Computed values

r²SCAN run on aluminum nitride, vacancy–Sn defect pair (v_Al–Sn_Al), in the lowest-lying minimum on its diffusion path (remark: a rival form or path lies close; not checked against measurements) finished: relaxation volume of the defect with charge -2, electron chemical potential at the VBM = 12.1 Å³, relaxation volume ΔV_rel of the -2 charge state, Fermi energy at the conduction band edge = -1.4 Å³
RPBE on r²SCAN geometries run on tungsten (space group #229), Mn substituting for W at the unstable stacking fault for 1/2[1-11] slip on (110) (remark: not checked against measurements) finished: E_seg at the site nearest the fault plane, negative for binding = -0.410 eV